At the GGA-PBE level, LiAuO in No. 70 shows a longest distance from Au to its first shell of neighbours of 2.098 Å.